Computed values

| Compound | Case | Functional | Remark | Common logarithm of the forward reaction rate coefficient (per second, from the adsorbed state) at 250 °C |
|---|---|---|---|---|
| amorphous Al2O3 with 7.2 OH/nm² | reaction CoCp(CO)2 → Co(C5H5)(CO)* + CO (CoCp(CO)2 = dicarbonyl(cyclopentadienyl)cobalt), surface cell area 1.11 nm², p = 10 Pa | transition-state theory on HSE06-D3(BJ)//r²SCAN+rVV10 | r2SCAN+rVV10 missed its lab check on sticking probabilities; includes a surface proton's move; its electronic state is in doubt; one patch of a glass that a learned potential made; the slab has a lower form; with estimated vibrations | 1.0 |
| amorphous Si3N4 with 4.3×10¹⁴ cm⁻² NH2 and 4.3×10¹⁴ cm⁻² NH | reaction N-H* + Ru(C6H6)(chd) → N-Ru(C6H6)(chd·H)* (Ru(C6H6)(chd) = (benzene)(1,3-cyclohexadiene)ruthenium) at a full inhibitor layer of acetylacetone (enol) (bound by Hacac + NH2* → C5H7O2* + NH3; 3.4 per nm²), surface cell area 1.16 nm², p = 10 Pa | transition-state theory on HSE06-D3(BJ)//r²SCAN+rVV10 | not checked against measurements; from a constrained structure, not a true saddle; its edge-sharing tetrahedra may be unusually reactive; one patch of a glass that a learned potential made; the slab has a lower form; with estimated vibrations | -47.7 |
| amorphous HfO2 with 6.7 OH per nm² | reaction O-H* + Ru(tmm)(CO)3 → O-Ru(CO)3(tmm·H)* (Ru(tmm)(CO)3 = tricarbonyl(trimethylenemethane)ruthenium) at a full inhibitor layer of aniline (bound by aniline + OH* → C6H6N* + H2O; 4.2 per nm²), less one molecule per cell,, 1.19 nm² cell, gas at 10 Pa | transition-state theory on HSE06-D3(BJ)//r²SCAN+rVV10 | not checked against measurements; one patch of a glass that a learned potential made; with estimated vibrations | -18.0 |
| clean W(110) | reaction HfCl4 → HfCl3* + Cl* at a full inhibitor layer of butyltrihydroxysilane (bound by Si(nBu)(OH)3 → SiC4H11O3* + ½ H2; 5.4 per nm²), surface cell area 1.48 nm², p = 10 Pa | transition-state theory on rev-vdW-DF2//r²SCAN+rVV10 | not checked against measurements; from a constrained structure, not a true saddle; the inhibitors move aside, over an unknown barrier; the top may be a constrained point on the way into the layer; with estimated vibrations | -22.8 |
| amorphous SiO2 with 4.1 OH per nm² | reaction [CH3O3S]* + Ru(tmm)(CO)3 → [CH3O3S]Ru(tmm)(CO)2* + CO (Ru(tmm)(CO)3 = tricarbonyl(trimethylenemethane)ruthenium) at a full inhibitor layer of methanesulfonic acid (bound by MeSO3H + OH* → CH3SO3* + H2O; 3.4 per nm²), less one molecule per cell,, 1.45 nm² cell, gas at 10 Pa | transition-state theory on rev-vdW-DF2//r²SCAN+rVV10 | not checked against measurements; an unconfirmed saddle; one patch of a glass that a learned potential made; the slab has a lower form; with estimated vibrations | -7.2 |
| TiN(111) capped with a complete NH layer in place of the next N layer | reaction N-H* + RuO4 → N* and (RuO4·H)*, surface cell area 0.93 nm², p = 10 Pa | transition-state theory on rev-vdW-DF2//r²SCAN+rVV10 | this method missed its lab check on sticking probabilities; a structure isn't fully relaxed; includes a rearrangement of the surface | 9.2 |
| clean Ru(0001) | reaction CoCp(CO)2 → Co(C5H5)(CO)* + CO* (CoCp(CO)2 = dicarbonyl(cyclopentadienyl)cobalt) at a full inhibitor layer of butanethiol (bound by BuSH → C4H9S* + ½ H2; 5.7 per nm²), surface cell area 1.57 nm², p = 10 Pa | transition-state theory on optB88-vdW//r²SCAN+rVV10 | not checked against measurements; a spectator ligand has slipped on or left its metal; the inhibitors move aside, over an unknown barrier; the top may be a constrained point on the way into the layer; with estimated vibrations | -15.8 |
| clean Mo(110) | reaction Ru(EtCp)2 → Ru(EtCp)* + EtCp* (Ru(EtCp)2 = bis(ethylcyclopentadienyl)ruthenium) at a full inhibitor layer of butanal (bound by butanal → C4H7O* + ½ H2; 5.9 per nm²), surface cell area 1.54 nm², p = 10 Pa | transition-state theory on optB88-vdW//r²SCAN+rVV10 | not checked against measurements; a structure isn't fully relaxed; from a constrained structure, not a true saddle; its electronic state is in doubt; with estimated vibrations | -66.5 |